Calculated properties

With PBEsol, we obtain for lithium niobium bismuth oxide (Li2NbBiO6) [R3] (-1.6% uniaxial strain parallel to [1-100]) an average electron effective mass of 0.61 m_0.
Calculations on a 2D sheet of gallium selenide (+0.5% uniaxial strain along the shortest lattice vector) with r2SCAN yield a frequency of the lowest Γ-point optical mode (negative values denote imaginary frequencies) of 57.60 cm-1.
Calculations on GaAl3O6 [R3] (+1.6% biaxial strain in the (0001) plane) with CHGNet 0.3.0 (machine-learned potential) yield a mean atomic volume of 9.2 Å3/atom.
With PBE, we obtain for BaSrHfNbO6 [Pmmm] a mean atomic volume of 14.1 Å3/atom.
With PET-OMAD-S (machine-learned potential), we obtain for ordered Cd0.4Zn0.6S0.6Se0.4 [R3m] a formation energy of -0.68 eV/atom.
With PET-OMat-S (machine-learned potential), we obtain for CuAlSiSe4 [I-4] (under biaxial strain of +1.5% in the (001) plane) a frequency of the lowest Γ-point optical mode (negative values denote imaginary frequencies) of 70.49 cm-1.
Calculations on Sn3Ge2C [P3m1] with revPBE yield a formation energy of 0.42 eV/atom.
Calculations on a 2D sheet of cadmium lead oxide (CdPbO2) (+2% in-plane biaxial strain) with PBE+D3 yield a CBM depth below vacuum of 2.33 eV.
With PET-MAD-S 1.6 (machine-learned potential), we obtain for Pb4CI4 [I4/mmm] a frequency of the lowest Γ-point optical mode (negative values denote imaginary frequencies) of -204.4 cm-1.
Calculations on RbEuBr3 [Cmcm] with PBE+U yield a unit cell dimension a of 4.526 Å, a b-axis length of 15.06 Å and a c lattice constant of 11.31 Å.
With LDA, we obtain for D022 titanium trialuminide a DOS within ~0.2 eV of E_F of 0.422 states/eV per atom and an average Fermi velocity of 4.675 10⁵ m/s.
Calculations on ordered Sn0.25Ge0.25Si0.5O2 [P2/m] (under biaxial strain of +2.4% in the (001) plane) with AM05 yield a calculated minimum vertical band gap of 1.833 eV.
With rigid-ion Morse (force field), we obtain for ordered Sn0.5Si0.5O2 [Cmmm] (-1% uniaxial strain parallel to [100]) an energy difference ΔE with respect to the unstrained lattice of 1.021 meV/atom and a uniaxial stress (tension positive) of -3.258 GPa.
Calculations on SrCo2Si2O8 [C2] with PBE+U yield a total magnetic moment per atom of 0.61 μ_B/atom.
Calculations on ordered PbZnSe0.5Te1.5 [Pmmm] with MACE-MPA-0 (machine-learned potential) yield a frequency of the lowest Γ-point optical mode (negative values denote imaginary frequencies) of -90.05 cm-1.
With HSEsol, we obtain for a 2D sheet of indium scandium telluride (InScTe3) (remark: doubtful) a CBM depth below vacuum of 4.72 eV.